First-principles data

## CH₃OH(ads) on Ru(0001) with an initial acetylacetonate coverage of 2.5 per nm², 1.59 nm² cell, acac: acetylacetonate
optB88-vdW//rev-vdW-DF2 results
remark: the same calculation in rev-vdW-DF2 missed its lab check on clean surfaces; the clean surface's cell may differ in width
weakening of adsorption relative to the clean surface (positive if weaker): -0.11 eV

## bare (100) face of TiN, Cl atom (in BCl2; bonded to B, and to Ti of the surface; one of 2 alike) of the adsorbed product of the step BCl3 → BCl2* + Cl*, surface coverage 0.86 nm⁻²
RPBE ΔSCF on r2SCAN+rVV10 geometries results
remark: not checked against measurements; the product may have lower forms
Cl 2p3/2 binding energy shift relative to Cl bonded to B in gas-phase BCl₃ (work function of the adsorbate-free surface added): -4.46 eV